Relaxed structures from a DFT study of Ru substituting for Si at the Σ5 (310)[001] symmetric tilt grain boundary in fluorite NiSi2

They can include metastable forms and reference structures, such as a clean host or a free molecule. Learned potentials proposed many of the starting structures, and made any amorphous part.

A periodic cell (56 Ni and 112 Si atoms), relaxed in r2SCAN with the first 26 atoms held:
168
Lattice="5.3861 8.5162 0 -5.3861 8.5162 0 0 0 24.5604" pbc="T T T"
Ni -2.555 5.174 0.981
Ni 2.831 5.174 0.981
Si -3.897 9 1.099
Si 1.489 9.001 1.099
Si -1.43 9.138 1.162
Si 3.956 9.138 1.162
Ni 0.074 2.162 1.95
Ni 0.074 10.678 1.95
Ni -0.148 6.167 22.592
Ni -0.148 14.683 22.592
Si -3.992 10.443 22.722
Si 1.394 10.443 22.722
Si -1.388 10.543 22.737
Si 3.998 10.544 22.737
Si -1.474 4.523 23.595
Si -1.474 13.039 23.595
Si 1.407 4.787 23.678
Ni -2.56 8.873 23.684
Ni 2.826 8.874 23.684
Si 1.407 13.303 23.678
Ni -4.142 7.049 24.383
Si -1.248 7.027 24.362
Ni 1.244 7.049 24.383
Si 4.138 7.027 24.362
Si 0.133 2.947 24.469
Si 0.133 11.463 24.469
Si -3.947 6.649 2.027
Si 1.436 6.645 2.029
Si -1.295 6.659 2.14
Si 4.092 6.661 2.137
Si -1.283 3.989 2.619
Si 1.469 3.994 2.636
Si -1.291 12.509 2.632
Si 1.477 12.514 2.632
Ni -2.605 8.311 3.019
Ni 2.78 8.313 3.013
Ni 0.09 5.703 3.644
Si -3.969 10.018 3.691
Si -1.249 10.02 3.71
Si 1.42 10.015 3.681
Si 4.151 10.012 3.712
Ni 0.095 14.238 3.651
Ni -2.614 11.726 4.501
Ni 2.8 11.721 4.478
Si -3.968 7.416 4.586
Si -1.231 7.423 4.614
Si 1.404 7.409 4.569
Si 4.151 7.44 4.61
Si -1.251 4.866 5.332
Si 1.433 4.87 5.333
Si -1.271 13.396 5.31
Si 1.468 13.386 5.299
Ni 0.108 0.62 5.429
Ni 0.097 9.124 5.413
Si -1.257 2.329 6.206
Si 1.46 2.328 6.235
Ni 2.758 6.568 6.236
Si -1.272 10.821 6.188
Si 1.472 10.82 6.168
Ni -2.59 6.553 6.26
Ni 0.114 12.507 6.936
Ni 0.095 4.015 7.022
Si -3.937 8.264 7.088
Si -1.244 8.267 7.111
Si 1.434 8.271 7.1
Si 4.113 8.269 7.087
Si -1.228 14.183 7.834
Si -1.224 5.695 7.937
Si 1.429 5.686 7.937
Ni -2.584 9.95 7.912
Ni 2.799 9.971 7.889
Si 1.409 14.191 7.871
Si -1.229 11.67 8.66
Si 1.463 11.689 8.669
Ni 0.055 15.883 8.704
Si -1.24 3.166 8.766
Si 1.445 3.169 8.806
Ni 0.094 7.41 8.779
Ni 2.873 4.84 9.48
Ni -2.613 4.866 9.539
Si -4.007 9.098 9.557
Si 1.478 9.074 9.612
Si 4.1 9.081 9.714
Si -1.295 9.141 9.751
Ni 0.059 2.243 10.346
Ni 0.165 10.853 10.28
Si -3.945 6.588 10.38
Si -1.389 6.654 10.442
Si 1.501 6.445 10.475
Si 4.063 6.554 10.454
Si -1.495 12.268 11.272
Si 1.632 12.369 11.261
Ni -2.814 8.259 11.355
Ni 2.7 8.255 11.403
Si -1.256 3.695 11.482
Si -3.649 10.493 11.825
Si -0.05 5.632 12.08
Si 1.135 9.978 12.091
Ni -1.304 10.084 12.073
Si 0.275 14.022 12.155
Ni -0.267 1.038 12.594
Si 3.397 5.543 12.914
Si -4.117 7.956 13.329
Si -1.58 8.051 13.319
Ni 2.586 11.883 13.298
Si 1.426 7.915 13.443
Ni -2.73 11.984 13.431
Si 3.857 7.95 13.503
Ni -0.12 6.397 14.184
Ni -0.103 14.737 14.243
Si 1.162 1.907 14.274
Si -1.421 10.366 14.326
Si 3.95 10.421 14.329
Si 1.322 10.355 14.419
Si -1.472 4.551 14.897
Si 1.218 4.545 14.963
Si 1.296 12.983 14.987
Si -1.406 12.926 15.123
Ni -2.873 8.753 15.222
Ni 2.627 8.714 15.321
Si -1.46 7.052 15.932
Ni -0.109 2.84 15.966
Si -4.16 7.02 15.96
Si 1.221 7.008 15.979
Si 3.987 7.024 16.017
Ni -0.054 11.234 15.988
Ni -2.788 5.328 16.781
Ni 2.613 5.313 16.794
Si -1.455 9.573 16.837
Si -4.162 9.635 16.865
Si 1.259 9.563 16.933
Si 3.987 9.64 16.875
Si 1.265 3.642 17.624
Si -1.448 3.661 17.628
Si -1.434 12.136 17.637
Si 1.29 12.147 17.623
Ni -0.126 7.877 17.699
Ni -0.086 16.424 17.71
Si -1.472 6.195 18.495
Si 1.265 6.202 18.494
Si 3.929 6.212 18.508
Ni -2.766 10.467 18.54
Si 1.277 14.73 18.493
Ni 2.633 10.473 18.564
Ni -0.085 4.501 19.292
Ni -0.081 13.02 19.273
Si -4.12 8.767 19.383
Si -1.428 8.764 19.391
Si 1.25 8.764 19.381
Si 3.971 8.77 19.403
Si -1.398 2.825 20.208
Si 1.265 2.833 20.194
Ni -2.806 7.085 20.216
Ni 2.576 7.09 20.207
Si -1.403 11.338 20.198
Si 1.265 11.352 20.2
Si -1.445 5.367 20.975
Si 1.247 5.359 20.998
Si -1.446 13.883 20.971
Si 1.248 13.873 20.996
Ni -0.035 1.125 21.058
Ni -0.044 9.643 21.051
Ni -2.774 12.22 21.835
Ni 2.61 12.221 21.841
Si -1.418 7.945 21.879
Si 3.968 7.946 21.879
Si -4.076 7.908 22.088
Si 1.306 7.91 22.088

A periodic cell (56 Ni, 1 Ru and 111 Si atoms), relaxed in r2SCAN with the first 26 atoms held:
168
Lattice="5.3861 8.5162 0 -5.3861 8.5162 0 0 0 24.5604" pbc="T T T"
Ni -2.555 5.174 0.981
Ni 2.831 5.174 0.981
Si -3.897 9 1.099
Si 1.489 9.001 1.099
Si -1.43 9.138 1.162
Si 3.956 9.138 1.162
Ni 0.074 2.162 1.95
Ni 0.074 10.678 1.95
Ni -0.148 6.167 22.592
Ni -0.148 14.683 22.592
Si -3.992 10.443 22.722
Si 1.394 10.443 22.722
Si -1.388 10.543 22.737
Si 3.998 10.544 22.737
Si -1.474 4.523 23.595
Si -1.474 13.039 23.595
Si 1.407 4.787 23.678
Ni -2.56 8.873 23.684
Ni 2.826 8.874 23.684
Si 1.407 13.303 23.678
Ni -4.142 7.049 24.383
Si -1.248 7.027 24.362
Ni 1.244 7.049 24.383
Si 4.138 7.027 24.362
Si 0.133 2.947 24.469
Si 0.133 11.463 24.469
Si -3.937 6.651 2.031
Si 1.448 6.652 2.031
Si -1.284 6.656 2.138
Si 4.103 6.655 2.14
Si -1.278 3.99 2.636
Si 1.483 3.99 2.643
Si -1.279 12.506 2.633
Si 1.484 12.506 2.643
Ni -2.586 8.309 3.024
Ni 2.799 8.311 3.024
Ni 0.106 5.716 3.65
Si -3.953 10.014 3.685
Si -1.221 10.009 3.727
Si 1.431 10.016 3.687
Si 4.166 10.011 3.728
Ni 0.11 14.23 3.651
Ni -2.586 11.713 4.506
Ni 2.8 11.713 4.514
Si -3.947 7.407 4.591
Si -1.211 7.433 4.628
Si 1.436 7.406 4.59
Si 4.178 7.435 4.623
Si -1.239 4.869 5.325
Si 1.466 4.87 5.317
Si -1.235 13.378 5.322
Si 1.468 13.39 5.323
Ni 0.141 0.614 5.438
Ni 0.137 9.13 5.444
Si -1.235 2.307 6.218
Si -3.882 10.82 6.227
Si -1.239 10.828 6.213
Si 1.501 10.818 6.23
Ni 2.81 6.545 6.253
Ni -2.58 6.556 6.271
Ni 0.125 4.013 6.993
Ni 0.123 12.527 6.997
Si 4.174 8.247 7.112
Si -3.912 8.267 7.125
Si -1.21 8.255 7.129
Si 1.484 8.255 7.113
Si -1.209 5.676 7.915
Si 1.469 5.672 7.912
Ni 2.865 9.921 7.949
Si -1.214 14.196 7.911
Si 1.454 14.194 7.916
Ni -2.527 9.941 7.952
Si -1.178 3.13 8.73
Si 1.498 3.155 8.693
Si 1.498 11.65 8.68
Si -1.176 11.656 8.742
Ni 0.13 7.37 8.771
Ni 0.1 15.898 8.777
Ni -2.554 4.787 9.546
Ni 2.844 4.814 9.561
Si -3.902 9.053 9.64
Si 1.489 9.052 9.629
Si -1.216 9.103 9.799
Si 4.151 9.129 9.858
Ni 0.24 2.33 10.331
Ni 0.251 10.847 10.344
Si -3.934 6.479 10.447
Si -1.286 6.525 10.426
Si 1.466 6.494 10.486
Si 4.071 6.581 10.45
Si 1.556 3.983 11.314
Si 1.504 12.555 11.311
Si -1.363 3.752 11.386
Ni -2.676 8.06 11.371
Si -1.326 12.264 11.397
Ni 2.682 8.121 11.471
Si -3.727 10.072 12.001
Si 1.58 10.097 12.024
Ni -1.313 10.03 12.051
Ni 4.056 10.103 12.114
Si -0.024 5.532 12.208
Si -0.068 14.128 12.211
Ni -2.721 11.916 13.263
Ni 2.531 11.941 13.304
Si -3.931 7.88 13.437
Si 1.459 7.925 13.445
Si -1.423 8.028 13.366
Si 4.135 8.216 13.525
Ru 0.75 1.517 14.087
Ni -0.039 6.335 14.231
Si -1.504 10.361 14.314
Ni -0.051 14.819 14.27
Si 1.207 10.364 14.36
Si 3.871 10.51 14.404
Si 1.264 4.373 14.875
Si -1.476 13.024 14.934
Si -1.501 4.581 14.954
Si 1.27 13.035 14.968
Ni -2.693 8.655 15.272
Ni 2.574 8.762 15.298
Si 3.955 7.041 15.936
Ni -0.099 11.298 15.943
Si -4.128 7.04 15.999
Si -1.396 6.989 15.974
Si 1.258 7.005 15.978
Ni -0.193 2.934 16.052
Si -4.199 9.652 16.658
Ni -2.805 5.331 16.83
Ni 2.612 5.324 16.778
Si -1.421 9.607 16.851
Si 1.22 9.598 16.914
Si 3.945 9.666 16.882
Si 1.253 3.667 17.616
Si -1.453 12.164 17.58
Si 1.253 12.152 17.606
Si -1.482 3.674 17.689
Ni -0.104 7.882 17.722
Ni -0.127 16.452 17.681
Si -1.469 6.204 18.508
Si 1.273 6.191 18.483
Si 3.927 6.219 18.475
Ni -2.794 10.478 18.488
Si 1.237 14.754 18.486
Ni 2.581 10.478 18.585
Ni -0.087 4.52 19.327
Si -4.142 8.789 19.328
Ni -0.104 13.02 19.271
Si -1.452 8.779 19.372
Si 1.246 8.76 19.394
Si 3.951 8.779 19.387
Si -1.41 2.829 20.202
Si 1.26 2.832 20.172
Ni -2.829 7.1 20.205
Ni 2.581 7.083 20.204
Si -1.423 11.335 20.168
Si 1.234 11.359 20.21
Ni -0.043 1.129 21.047
Si -1.461 5.384 20.982
Si 1.255 5.359 21.008
Si -1.45 13.882 20.968
Si 1.237 13.874 20.984
Ni -0.068 9.64 21.051
Ni -2.772 12.209 21.83
Ni 2.603 12.225 21.841
Si -1.432 7.94 21.874
Si 3.971 7.947 21.871
Si -4.087 7.92 22.081
Si 1.299 7.91 22.075

A periodic cell (56 Ni, 1 Ru and 111 Si atoms), relaxed in r2SCAN with the first 26 atoms held:
168
Lattice="5.3861 8.5162 0 -5.3861 8.5162 0 0 0 24.5604" pbc="T T T"
Ni -2.555 5.174 0.981
Ni 2.831 5.174 0.981
Si -3.897 9 1.099
Si 1.489 9.001 1.099
Si -1.43 9.138 1.162
Si 3.956 9.138 1.162
Ni 0.074 2.162 1.95
Ni 0.074 10.678 1.95
Ni -0.148 6.167 22.592
Ni -0.148 14.683 22.592
Si -3.992 10.443 22.722
Si 1.394 10.443 22.722
Si -1.388 10.543 22.737
Si 3.998 10.544 22.737
Si -1.474 4.523 23.595
Si -1.474 13.039 23.595
Si 1.407 4.787 23.678
Ni -2.56 8.873 23.684
Ni 2.826 8.874 23.684
Si 1.407 13.303 23.678
Ni -4.142 7.049 24.383
Si -1.248 7.027 24.362
Ni 1.244 7.049 24.383
Si 4.138 7.027 24.362
Si 0.133 2.947 24.469
Si 0.133 11.463 24.469
Si -3.948 6.648 2.033
Si 1.447 6.652 2.021
Si -1.304 6.674 2.131
Si 4.098 6.653 2.135
Si -1.294 3.985 2.623
Si -1.291 12.504 2.645
Si 1.459 12.511 2.625
Si 1.477 3.988 2.651
Ni -2.612 8.323 3.02
Ni 2.802 8.298 3.017
Ni 0.09 5.722 3.606
Ni 0.088 14.236 3.648
Si -3.972 10.03 3.731
Si -1.233 10.011 3.727
Si 1.419 9.992 3.665
Si 4.147 10.014 3.72
Ni -2.596 11.714 4.52
Ni 2.744 11.704 4.453
Si -3.989 7.435 4.585
Si -1.231 7.428 4.608
Si 1.438 7.382 4.579
Si 4.16 7.437 4.64
Si -1.317 4.886 5.237
Si 1.438 4.88 5.297
Si -1.256 13.383 5.333
Si 1.435 13.376 5.306
Ni 0.106 0.644 5.448
Ni 0.148 9.098 5.409
Si -1.299 2.33 6.178
Ni -2.635 6.551 6.221
Si -1.228 10.811 6.196
Si 1.47 10.816 6.204
Ni 2.791 6.537 6.276
Si 1.482 2.363 6.353
Ni -0.041 4.106 6.853
Ni 0.108 12.532 6.994
Si -1.185 8.182 7.085
Si 1.463 8.231 7.124
Si -3.914 8.278 7.098
Si 4.148 8.268 7.12
Si 1.443 5.543 7.95
Si -1.27 5.71 7.904
Ni -2.396 9.804 7.911
Ni 2.822 9.952 7.927
Si -1.187 14.234 7.92
Si 1.432 14.22 7.911
Si -1.133 3.194 8.673
Ru 1.486 3.169 8.682
Si -1.3 11.671 8.712
Si 1.47 11.675 8.684
Ni 0.112 7.343 8.787
Ni 0.115 15.963 8.783
Ni -2.585 4.819 9.559
Ni 2.975 4.929 9.643
Si 1.437 9.077 9.596
Si -3.884 9.208 9.565
Si -1.232 9.089 9.831
Si 4.056 9.109 9.807
Ni 0.182 10.87 10.317
Ni 0.044 2.281 10.383
Si -3.947 6.52 10.451
Si 1.456 6.484 10.459
Si -1.351 6.584 10.459
Si 4.088 6.657 10.476
Si 1.534 3.938 11.183
Si 1.49 12.533 11.3
Si -1.427 3.734 11.411
Ni -2.793 8.187 11.419
Ni 2.585 8.162 11.429
Si -1.327 12.238 11.442
Si -4.198 9.974 12.118
Ni -1.146 9.965 12.131
Si 1.337 10.036 12.066
Si -0.057 5.516 12.166
Ni 4.104 9.991 12.165
Si -0.069 14.106 12.215
Ni -2.823 11.833 13.222
Ni 2.549 11.876 13.284
Si 1.421 7.893 13.429
Si -1.464 8.018 13.387
Si 3.901 8.03 13.4
Si -3.93 7.888 13.456
Ni -0.054 6.324 14.221
Si -1.431 10.382 14.316
Si 3.939 10.399 14.343
Ni -0.062 14.879 14.256
Si -4.059 10.364 14.438
Si 1.266 10.368 14.409
Si -1.463 4.515 14.923
Si 1.307 4.508 14.905
Si -1.47 13.032 14.911
Si 1.289 13.04 14.929
Ni -2.753 8.711 15.319
Ni 2.589 8.721 15.303
Ni -0.07 2.787 15.941
Ni -0.092 11.318 15.942
Si -4.126 7.017 16.012
Si -1.394 7.003 15.966
Si 1.247 7.003 15.995
Si 3.97 7.023 15.976
Ni -2.764 5.306 16.788
Ni 2.617 5.307 16.784
Si -4.132 9.591 16.913
Si -1.396 9.615 16.88
Si 1.237 9.6 16.909
Si 3.978 9.611 16.865
Si -1.424 3.639 17.604
Si 1.279 3.637 17.609
Si -1.432 12.159 17.611
Si 1.276 12.157 17.603
Ni -0.092 7.889 17.719
Ni -0.098 16.414 17.718
Si -1.454 6.197 18.496
Si 1.282 6.196 18.487
Ni 2.627 10.474 18.544
Si -1.454 14.713 18.492
Si 1.281 14.716 18.488
Ni -2.757 10.473 18.554
Ni -0.077 4.497 19.279
Ni -0.076 13.015 19.278
Si -4.121 8.767 19.393
Si -1.42 8.764 19.397
Si 1.269 8.764 19.39
Si 3.963 8.769 19.398
Si -1.401 2.826 20.196
Si 1.268 2.834 20.196
Ni -2.805 7.083 20.208
Ni 2.586 7.081 20.207
Si -1.397 11.343 20.199
Si 1.27 11.352 20.193
Si -1.441 5.365 20.969
Si 1.25 5.355 20.996
Si -1.439 13.879 20.968
Si 1.249 13.871 20.997
Ni -0.041 1.129 21.056
Ni -0.038 9.644 21.054
Ni -2.772 12.22 21.838
Ni 2.614 12.219 21.838
Si -1.416 7.945 21.878
Si 3.97 7.945 21.879
Si -4.078 7.909 22.086
Si 1.309 7.907 22.084

A slab (56 Ni, 1 Ru and 111 Si atoms), relaxed in r2SCAN with the first 26 atoms held:
168
Lattice="5.3861 8.5162 0 -5.3861 8.5162 0 0 0 37.64" pbc="T T F"
Ni -0.23 6.217 18.13
Ni -0.23 14.733 18.13
Si -4.056 10.479 18.212
Si 1.33 10.479 18.212
Si -1.439 10.577 18.234
Si 3.947 10.577 18.234
Si -1.525 4.531 19.101
Si -1.525 13.046 19.101
Si 1.354 4.805 19.171
Ni -2.628 8.946 19.198
Ni 2.758 8.946 19.198
Si 1.354 13.321 19.171
Ni -4.043 7.02 19.839
Si -1.496 6.996 19.829
Ni 1.343 7.019 19.839
Si 3.89 6.996 19.829
Si 0.082 2.97 19.974
Si 0.082 11.487 19.974
Ni -2.606 5.163 21.07
Ni 2.78 5.162 21.07
Si -3.947 8.991 21.174
Si 1.439 8.991 21.174
Si -1.452 9.127 21.224
Si 3.934 9.127 21.224
Ni 0.034 2.175 22.011
Ni 0.034 10.691 22.011
Si 3.674 10.947 7.311
Si 1.275 11.296 7.345
Si -1.377 11.319 7.362
Si -1.559 13.75 7.919
Si 1.362 5.41 8.048
Si -1.67 5.467 7.994
Si 1.278 13.672 7.965
Ni -0.107 9.582 8.182
Ni -0.292 0.966 8.259
Si 1.279 7.818 8.747
Si -1.567 7.848 8.776
Si 3.716 7.804 8.8
Si -4.068 7.884 8.806
Ru -0.197 3.707 8.878
Ni -2.847 12.129 9.077
Ni 2.567 12.073 9.173
Si -4.121 10.316 9.681
Ni -0.137 14.657 9.668
Si -1.501 10.415 9.776
Si 1.212 10.373 9.831
Ni -0.132 6.191 9.852
Si 3.807 10.301 9.87
Si -1.472 13.004 10.612
Si 1.185 13.016 10.645
Si -1.516 4.537 10.718
Si 1.267 4.539 10.709
Ni -2.799 8.725 10.699
Ni 2.502 8.67 10.741
Si 3.941 7.027 11.395
Si -4.208 7.054 11.373
Ni -0.111 2.766 11.466
Si 1.167 7.028 11.506
Si -1.469 7.061 11.473
Ni -0.144 11.3 11.496
Si -4.153 9.615 12.312
Si -1.489 9.613 12.333
Si 3.899 9.609 12.322
Ni -2.867 5.408 12.36
Ni 2.608 5.385 12.364
Si 1.195 9.601 12.363
Si -1.482 3.67 13.122
Si 1.231 3.657 13.133
Ni -0.137 16.436 13.13
Ni -0.164 7.921 13.21
Si -1.473 12.175 13.162
Si 1.209 12.188 13.152
Si -1.521 6.253 14.036
Si 1.219 6.251 14.019
Si 3.911 6.259 14.032
Ni -2.818 10.497 14.033
Ni 2.576 10.507 14.02
Si 1.199 14.779 14.034
Ni -0.135 4.533 14.781
Si -4.183 8.799 14.845
Ni -0.13 13.049 14.822
Si -1.482 8.801 14.896
Si 1.207 8.808 14.871
Si 3.92 8.8 14.861
Si -1.46 2.854 15.698
Si 1.211 2.858 15.697
Ni -2.872 7.139 15.742
Ni 2.533 7.139 15.721
Si -1.464 11.369 15.702
Si 1.223 11.376 15.699
Ni -0.098 1.146 16.534
Si -1.499 5.405 16.48
Si 1.181 5.405 16.514
Ni -0.095 9.673 16.547
Si -1.502 13.922 16.491
Si 1.183 13.92 16.532
Ni -2.836 12.255 17.334
Ni 2.561 12.254 17.336
Si -1.474 7.996 17.395
Si 3.914 7.996 17.393
Si -4.139 7.941 17.607
Si 1.252 7.939 17.6
Si -4.003 6.656 22.083
Si 1.383 6.656 22.082
Si -1.303 6.675 22.176
Si 4.083 6.675 22.176
Si -1.335 3.992 22.71
Si 1.429 3.998 22.711
Si -1.335 12.508 22.711
Si 1.428 12.514 22.711
Ni -2.646 8.308 23.073
Ni 2.74 8.307 23.073
Ni 0.05 5.704 23.704
Si -4.003 10.022 23.746
Si 1.383 10.021 23.746
Ni 0.049 14.22 23.705
Si -1.297 10.026 23.768
Si 4.09 10.025 23.768
Si -4.014 7.401 24.64
Si 1.372 7.401 24.641
Ni -2.652 11.72 24.561
Ni 2.735 11.72 24.561
Si -1.279 7.414 24.668
Si 4.107 7.414 24.668
Ni 0.054 0.624 25.442
Si -1.29 4.853 25.393
Si 1.382 4.851 25.398
Ni 0.054 9.14 25.442
Si -1.29 13.369 25.393
Si 1.382 13.367 25.398
Si -1.314 2.315 26.28
Si 1.407 2.315 26.28
Ni -2.649 6.517 26.29
Ni 2.737 6.517 26.29
Si -1.314 10.831 26.28
Si 1.407 10.832 26.28
Ni 0.044 3.99 27.087
Si -3.963 8.266 27.103
Si -1.329 8.266 27.104
Si 1.423 8.266 27.103
Si 4.057 8.266 27.103
Ni 0.044 12.506 27.087
Ni -2.643 9.942 27.924
Ni 2.743 9.942 27.924
Si -1.294 5.67 27.983
Si 1.383 5.67 27.982
Si -1.294 14.186 27.983
Si 1.383 14.186 27.982
Ni 0.044 7.411 28.638
Ni 0.044 15.927 28.638
Si -1.334 3.156 28.884
Si 1.425 3.153 28.878
Si -1.334 11.672 28.884
Si 1.426 11.669 28.878
Ni -2.65 4.89 29.619
Ni 2.736 4.89 29.619
Si -3.997 9.033 29.714
Si -1.296 9.035 29.721
Si 1.389 9.033 29.714
Si 4.09 9.035 29.72
Ni 0.048 2.182 30.316
Ni 0.048 10.698 30.316
Si -1.156 6.488 30.468
Si 1.247 6.486 30.468
Si -1.157 15.004 30.467
Si 1.246 15.002 30.469
Ni -2.649 7.996 31.139
Ni 2.737 7.997 31.139

A slab (56 Ni and 112 Si atoms), relaxed in r2SCAN with the first 26 atoms held:
168
Lattice="5.3861 8.5162 0 -5.3861 8.5162 0 0 0 37.64" pbc="T T F"
Ni -0.23 6.217 18.13
Ni -0.23 14.733 18.13
Si -4.056 10.479 18.212
Si 1.33 10.479 18.212
Si -1.439 10.577 18.234
Si 3.947 10.577 18.234
Si -1.525 4.531 19.101
Si -1.525 13.046 19.101
Si 1.354 4.805 19.171
Ni -2.628 8.946 19.198
Ni 2.758 8.946 19.198
Si 1.354 13.321 19.171
Ni -4.043 7.02 19.839
Si -1.496 6.996 19.829
Ni 1.343 7.019 19.839
Si 3.89 6.996 19.829
Si 0.082 2.97 19.974
Si 0.082 11.487 19.974
Ni -2.606 5.163 21.07
Ni 2.78 5.162 21.07
Si -3.947 8.991 21.174
Si 1.439 8.991 21.174
Si -1.452 9.127 21.224
Si 3.934 9.127 21.224
Ni 0.034 2.175 22.011
Ni 0.034 10.691 22.011
Si -1.623 2.789 7.364
Si 1.348 2.788 7.367
Si -1.624 11.305 7.363
Si 1.349 11.305 7.369
Si -1.626 5.11 8.002
Si 1.354 5.111 8.009
Si -1.628 13.627 8.002
Si 1.356 13.628 8.009
Ni -0.138 1.164 8.121
Ni -0.138 9.682 8.121
Si -4.065 7.96 8.777
Si -1.599 7.963 8.775
Si 1.322 7.961 8.776
Si 3.788 7.962 8.775
Ni -2.825 12.035 9.293
Ni 2.562 12.036 9.294
Ni -0.136 6.194 9.518
Ni -0.136 14.71 9.518
Si -4.2 10.368 9.837
Si -1.459 10.362 9.841
Si 1.186 10.368 9.837
Si 3.927 10.361 9.84
Si -1.419 4.525 10.657
Si 1.149 4.521 10.655
Ni -2.838 8.707 10.715
Ni 2.549 8.707 10.715
Si -1.42 13.041 10.656
Si 1.149 13.037 10.655
Si -1.432 7.029 11.346
Si 3.954 7.028 11.346
Si -4.239 7.03 11.351
Si 1.148 7.031 11.35
Ni -0.133 2.772 11.546
Ni -0.133 11.288 11.546
Ni -2.833 5.408 12.316
Ni 2.553 5.408 12.315
Si -1.506 9.607 12.349
Si 3.88 9.607 12.349
Si -4.156 9.601 12.367
Si 1.23 9.601 12.367
Ni -0.153 7.893 13.123
Ni -0.153 16.409 13.123
Si -1.505 3.668 13.161
Si 1.237 3.669 13.162
Si -1.505 12.185 13.161
Si 1.237 12.185 13.162
Si -1.515 6.254 14.015
Si 1.218 6.255 14.012
Si 3.871 6.254 14.015
Si 1.218 14.772 14.012
Ni -2.817 10.493 14.064
Ni 2.569 10.493 14.064
Ni -0.137 4.541 14.803
Si -4.192 8.784 14.848
Si 1.195 8.784 14.848
Ni -0.137 13.057 14.802
Si -1.467 8.784 14.868
Si 3.919 8.784 14.868
Si -1.459 2.852 15.707
Si 1.209 2.861 15.709
Ni -2.865 7.136 15.735
Ni 2.521 7.136 15.735
Si -1.459 11.369 15.707
Si 1.209 11.377 15.709
Ni -0.097 1.14 16.539
Si -1.501 5.41 16.484
Si 1.179 5.408 16.519
Ni -0.097 9.656 16.539
Si -1.501 13.926 16.484
Si 1.179 13.924 16.519
Ni -2.832 12.26 17.338
Ni 2.554 12.26 17.338
Si -1.477 7.993 17.392
Si 3.909 7.993 17.392
Si -4.134 7.938 17.605
Si 1.252 7.938 17.605
Si -4.003 6.658 22.083
Si 1.384 6.657 22.083
Si -1.303 6.676 22.176
Si 4.083 6.676 22.176
Si -1.335 3.993 22.71
Si 1.429 3.998 22.71
Si -1.335 12.509 22.71
Si 1.429 12.515 22.71
Ni -2.645 8.309 23.074
Ni 2.741 8.309 23.074
Ni 0.05 5.705 23.705
Si -4.002 10.023 23.746
Si 1.384 10.023 23.745
Ni 0.05 14.221 23.705
Si -1.297 10.027 23.768
Si 4.089 10.027 23.768
Si -4.014 7.402 24.641
Si 1.372 7.402 24.641
Ni -2.651 11.722 24.561
Ni 2.735 11.723 24.561
Si -1.278 7.415 24.668
Si 4.108 7.415 24.668
Ni 0.054 0.626 25.442
Si -1.29 4.855 25.393
Si 1.382 4.852 25.398
Ni 0.054 9.142 25.442
Si -1.29 13.371 25.393
Si 1.382 13.368 25.398
Si -1.314 2.317 26.279
Si 1.407 2.317 26.28
Ni -2.649 6.519 26.29
Ni 2.737 6.519 26.29
Si -1.314 10.833 26.28
Si 1.407 10.833 26.28
Ni 0.044 3.991 27.087
Si -3.963 8.268 27.103
Si -1.329 8.268 27.103
Si 1.423 8.268 27.103
Si 4.057 8.268 27.103
Ni 0.044 12.507 27.087
Ni -2.643 9.944 27.924
Ni 2.743 9.944 27.924
Si -1.293 5.672 27.983
Si 1.383 5.671 27.983
Si -1.293 14.188 27.983
Si 1.383 14.188 27.983
Ni 0.044 7.412 28.638
Ni 0.044 15.928 28.638
Si -1.334 3.158 28.885
Si 1.426 3.155 28.878
Si -1.334 11.674 28.885
Si 1.426 11.671 28.878
Ni -2.649 4.892 29.619
Ni 2.737 4.892 29.619
Si -3.997 9.035 29.714
Si -1.296 9.037 29.72
Si 1.389 9.035 29.714
Si 4.09 9.037 29.72
Ni 0.049 2.184 30.316
Ni 0.049 10.7 30.316
Si -1.157 6.49 30.468
Si 1.247 6.488 30.469
Si -1.157 15.006 30.468
Si 1.246 15.004 30.469
Ni -2.649 7.999 31.139
Ni 2.737 7.999 31.139
